DFT results

crystal, symmetry, case, theory, remark, result, experiment
indium antimonide InSb, Pmmn, "(010) surface, 12.2 Å slab", r2SCAN+D3(BJ), -, vacuum work function 4.37 eV, "InSb (zinc blende, F-43m): work function 4.77 eV"
Bi2Sb2Se3Te3, Cm, "two-dimensional (2D) nanosheet, layer number N = 1", PBE+D3(BJ), -, formation energy per atom -0.16 eV atom⁻¹, -
cesium calcium bromide CsCaBr3, P63/mmc, "neutral missing Br atom (VBr), 30 atoms per supercell", DFT-r2SCAN, -, net μ_spin per cell 1 μB; maximum spin magnetic moment on a single atom 0.076 μB, -
gallium aluminum oxide GaAl3O6, Cm, "neutral missing O atom (VO) (site 1 of 6), 30 atoms per supercell, pure elements as reference", SevenNet-0 (machine-learned potential), -, energy of formation 7.05 eV, -
lutetium titanium nitride LuTiN2, P4/mmm, "(110) surface, 4.5 Å slab", DFT-PBE, -, vacuum work function 1.91 eV, -
NaYS2, R-3m, "(11-20) surface, 6.0 Å film", DFT-PBE, -, ionisation energy 4.56 eV, -
C14 ZrAl2, P63/mmc, "Cd substituting for Al (site 1 of 2), 1 in 24", DFT-r2SCAN, -, D(E) averaged from about 0.4 eV below to about 0.4 eV above E_F 0.379 states/eV per atom, -
SnGeSi14, P-42m, "Ga substituting for Si (site 5 of 5), 1 in 28", DFT-r2SCAN, doubtful: it includes the strain energy of another functional's geometry, substitution energy E_sub 0.54 eV, -
BiSbSe2Te, -, "I on the Te site (ITe) in a sheet, x_I = 14.3%", DFT-PBEsol, -, vacuum work function 4.45 eV, -
ZnS, Cm, -, HSE06@PBE, -, calculated width of the largest electronic gap close to E_F 3.441 eV; calculated E_gap (HOMO-LUMO) 3.441 eV, ZnS (phase not stated): band gap 3.54 eV (bulk)
indium scandium aluminum nitride In3ScAl2N6, P31m, "Hg on the In site (HgIn), 1 out of 9", DFT-r2SCAN, -, substitution energy E_sub 3.77 eV, -
ZrSSe, P3m1, "two-dimensional (2D) nanosheet, layer count 4", LAK, -, calculated minimum vertical band gap 1.639 eV, -
Hf2Sn2S3Se5, Pm, -, revPBE, doubtful: it includes the strain energy of another functional's geometry, formation energy per atom -0.82 eV atom⁻¹, -
VSn2S2Se4, C2/m, "two-dimensional (2D) nanosheet, layer number N = 1", PBE+D3(BJ), -, formation energy per atom -0.37 eV atom⁻¹, -
MnP-type PdGe, -, -, DFT-PBE, doubtful: it includes the strain energy of another functional's geometry, formation energy per atom -0.43 eV atom⁻¹, -
diaspore (HAlO2), -, "(110) surface, 5.5 Å slab", DFT-HSE06, "doubtful: the cells may differ in a second way, such as a distortion that only some of them made, so their differences needn't come from the stated change", electron affinity χ 3.12 eV, -